{"compound": "amorphous In-Ga-Zn-O (In:Ga:Zn = 1:1:2)", "system": "nearest metal to an H on metal at an O vacancy holding two H (charge +2)", "method": "HSE06 ΔSCF on r2SCAN geometries", "remark": "not checked against measurements; a learned potential made the glass; some sites include a lasting rearrangement of the glass", "1σ spread of the Zn 2p core-level binding-energy shift over 6 sites where that atom is Zn [eV]": 0.21}
{"compound": "gallium(III) phosphide (GaP)", "system": "substitutional osmium impurity at the gallium site, spin magnetic moments of 2 and 3 μB in charge states -1 and -2, respectively", "method": "HISS", "remark": "the spin is unsure; this method missed its lab check", "(−1/−2) charge transition level above the VBM [eV]": 2.20, "(−1/−2) charge transition level below the CBM [eV]": 0.35}
{"compound": "boron nitride (BN)", "space_group": "F-43m", "system": "boron-on-nitrogen antisite defect, charge 0, spin 1, about Cs symmetry, nucleus: B with 4 N at 1.56 to 1.57 Å, 3.97 Å from the atom with the most spin, mean of 4 alike", "method": "PBEsol on HSE06 geometries", "remark": "the ground state is unsure", "isotropic ¹¹B hyperfine coupling constant [MHz]": 4.46, "axial part b of the boron-11 hyperfine tensor (where A∥ = a + 2b) [MHz]": 1.12, "CQ(¹¹B) [MHz]": 0.14, "spin density integrated over the atom's Voronoi cell [electrons]": 0.015}
{"compound": "ruthenium metal (Ru)", "space_group": "P63/mmc", "system": "W_Ru + H_i defect complex, 96-site cell, d_pair = 4.51 Å, 1 host neighbor in common, CN(H–Ru) = 6", "method": "DFT-r2SCAN", "remark": "not checked against measurements", "Eb (positive if bound) [eV]": 0.011}
{"compound": "SiO2 on Si3N4", "system": "N atom (bonded to 1 H at 1.03 Å and 3 Si at 1.81 to 2.06 Å; 4.8 Å from the defect's centre; 3.2 Å into the amorphous Si3N4 from the other interface) at an N vacancy (charge +1; 5.8 Å into the amorphous Si3N4 from the interface) in a stack", "method": "PBEsol ΔSCF on HSE06 geometries", "remark": "atoms' shifts narrowly missed their lab check; one small model of the interface; atoms move off their sites; a lower structure may be missing", "N 1s CLS vs. the same atom with the defect absent [eV]": 1.98, "N 1s core-level shift in the initial-state approximation, with respect to the same atom in the absence of the defect [eV]": 2.59, "final-state contribution to the N 1s core-level shift relative to the same atom without the defect [eV]": -0.61}
{"compound": "(111) CdF2 surface", "system": "reaction Cd* + F* + SiH4(g) → CdH* + SiH3F(g) at a top Cd atom (originally bonded to 7 F), surface area of 1.50 nm² per cell", "method": "r2SCAN+rVV10", "remark": "not checked against measurements; a state may be metastable", "reaction energy of ligand uptake [eV]": 0.33}
{"compound": "wurtzite AlN", "space_group": "P63mc", "system": "Hf on Al's site next to Zn on Al's site, charge 0", "method": "DFT-r2SCAN", "mean Bader charge on 2 Al atoms at 4.1 Å from the defect centre [e]": 2.41, "atoms-in-molecules (AIM) charge of one nitrogen atom 4.4 Å from the defect's center [e]": -2.41, "mean Bader charge on 2 Al atoms at 4.4 Å from the defect centre [e]": 2.41, "atoms-in-molecules (AIM) charge of one aluminum atom 6.3 Å from the defect's center [e]": 2.41}
{"compound": "Mn_3 on clean GaAs(110)", "system": "most stable configuration found, no reaction with the surface", "method": "r2SCAN+rVV10", "remark": "this method missed its lab check; an atom lies within the surface; may include a change of the surface itself; includes a change of depth between the clusters; rests on an intact structure that is metastable against reacting with the surface", "energy to remove one atom from the cluster as an isolated adatom [eV]": 0.34}
{"compound": "gaseous SbCl2Br", "system": "name: bromodichloroantimony", "method": "binary-encounter-Bethe (BEB) theory on Hartree-Fock orbitals with an ωB97M-V threshold", "remark": "this method missed its lab check", "peak total electron-impact ionisation cross-section [Å²]": 13.8}
{"compound": "S on O's site near the interface of amorphous Al2O3 on monolayer MoS2", "system": "1.4 Å into the amorphous Al2O3 from interface 1, at a site bonded to 3 Al", "method": "TASK", "remark": "one site in one model; shallow levels aren't counted", "energetically favoured defect charge q throughout the energy gap of single-layer MoS2 [e]": 0.00}
{"compound": "W", "space_group": "Im-3m", "system": "randomly placed Zn atoms on W sites, 3.0 per 100 lattice sites", "method": "DFT-PBEsol", "typical Zn–Zn nearest-neighbor distance [Å]": 5.34, "typical nearest-neighbor distance from Zn to W [Å]": 2.73, "typical W–W nearest-neighbor distance [Å]": 2.70}
{"compound": "magnesia (MgO)", "system": "substitutional titanium impurity at the magnesium site neighboring an oxygen vacancy defect, charge 0, spin 1, about C4v symmetry, nucleus: O with 5 Mg at 2.08 to 2.10 Å and 1 Ti at 2.27 Å, 2.27 Å from the atom with the most spin", "method": "DFT-HSE06", "Fermi contact hyperfine coupling a_iso of ¹⁷O [MHz]": 0.37, "axial component of the ¹⁷O hyperfine tensor, (A∥ − A_iso)/2 [MHz]": 0.75, "¹⁷O quadrupolar coupling constant CQ [MHz]": -0.39, "electric field gradient asymmetry parameter": 0.00, "spin density integrated over the atom's Voronoi cell [electrons]": 0.032, "l = 1 component of the spin population in the atom's PAW sphere [electrons]": 0.006}
{"compound": "α-cristobalite SiO2(101) slab with single (Q3) silanols at a coverage of 4.9 nm⁻²", "system": "C atom (in C3H9O4Si; bonded to 3 H and C) of the adsorbed product of the step O-SiHMe(OEt)* + O3 → O-SiMe(OEt)(OOOH)* (earlier: SiHMe(OEt)2 binds at O-H and loses OEt as EtOH), areal coverage of 0.61 per square nanometer", "method": "HSE06 ΔSCF on r2SCAN+rVV10 geometries", "remark": "not checked against measurements; the product may have lower forms", "core-level C 1s binding-energy shift (relative to C bonded to 3 H and C in gaseous SiHMe(OEt)2) [eV]": -0.09}
{"compound": "Ge(100)-(2×1), with one H on each dimer atom", "system": "etch step (*Ge)2GeI2 + HI(g) → (*Ge)GeI3 + *GeH (HI breaking the Ge-Ge back bond; once the site has reacted with 1 HI), 1.28 nm² cell", "method": "r2SCAN+rVV10", "remark": "this method missed its lab check on barriers; a lower path may exist", "barrier height ΔE‡ above the adsorbed pre-reaction complex [eV]": 1.24, "TS energy relative to isolated reactants [eV]": 0.98, "reverse barrier [eV]": 1.42, "effective barrier (largest energy rise from an earlier to a later state along the pathway) [eV]": 1.24}
{"compound": "single adsorbed gold atom on (110)-oriented copper strained 1.5% in biaxial tension", "method": "RPBE", "remark": "the same calculation in r2SCAN+rVV10 missed its lab check on metal adatoms", "energy change on adsorbing an isolated atom on the surface (negative if bound) [eV]": -2.864}
{"compound": "fluorinated m-ZrO2(001) (7.5 bridging F nm⁻²) after exchange of 5.6 O nm⁻² for 2 F apiece", "system": "surface area of 1.07 nm² per cell", "method": "r2SCAN+rVV10", "total number of ruptured back bonds in the cell": 0}